First-principles data

Formula, Space group, System, Method, Result
ZrNbSi₄, "C2/m, #12", -, SevenNet-0 (machine-learned potential), lowest optical phonon at the zone centre (negative if imaginary) 78.19 cm⁻¹
GaRu3C, Pm-3m, -, PET-OMat-S (machine-learned potential), lowest optical phonon at the zone centre (negative if imaginary) -38.18 cm⁻¹
Fe₂CoPd, "R3m, #160", -, EAM (force field), lowest optical phonon at the zone centre (negative if imaginary) 72.92 cm⁻¹
YScGaN₃, "Imm2, #44", -, SevenNet-0 (machine-learned potential), lowest optical phonon at the zone centre (negative if imaginary) 39.18 cm⁻¹
CuFeTa₂O₇, "C2, #5", -, MACE-MPA-0 (machine-learned potential), lowest optical phonon at the zone centre (negative if imaginary) -43.93 cm⁻¹
c-boron phosphide, -, +1.5% uniaxial strain along [111], GFN1-xTB (tight binding), lowest optical phonon at the zone centre (negative if imaginary) 762.3 cm⁻¹
BaTaIr₆Si₄, "P6/mmm, #191", -, PET-OMat-S (machine-learned potential), lowest optical phonon at the zone centre (negative if imaginary) -98.32 cm⁻¹
AlCu, P-6m2, "+2.4% biaxial strain in the (0001) plane, other dimensions held", vdW-DF2, lowest optical phonon at the zone centre (negative if imaginary) 142.8 cm⁻¹
ThPt₂Si₂, "P4/nmm, #129", -3% biaxial strain in the (001) plane, CHGNet 0.3.0 (machine-learned potential), lowest optical phonon at the zone centre (negative if imaginary) 34.63 cm⁻¹
Hf₃Zr₂N₅, "I4/mmm, #139", -, PBEsol, lowest optical phonon at the zone centre (negative if imaginary) 92.49 cm⁻¹
YGa₄N₅, "C2/m, #12", -, r²SCAN, lowest optical phonon at the zone centre (negative if imaginary) -135.2 cm⁻¹
CdSnZn₂O₄, "Imm2, #44", -, MACE-MPA-0+D3(BJ) (machine-learned potential), lowest optical phonon at the zone centre (negative if imaginary) -108.2 cm⁻¹
niobium pentafluoride, "I4/m, #87", -, r²SCAN+D3(BJ), lowest optical phonon at the zone centre (negative if imaginary) -129.5 cm⁻¹; mean electronic relative permittivity 2.418; long-wavelength refractive index (mean over directions) 1.555; birefringence (extraordinary less ordinary index) -0.023
L12 YIn₃, -, -, PBE, lowest optical phonon at the zone centre (negative if imaginary) 88.54 cm⁻¹
YSeH, "P-6m2, #187", -, PBEsol, lowest optical phonon at the zone centre (negative if imaginary) 192.0 cm⁻¹
GeSi₇C₈, "R3m, #160", -, MACE-MPA-0 (machine-learned potential), lowest optical phonon at the zone centre (negative if imaginary) 90.31 cm⁻¹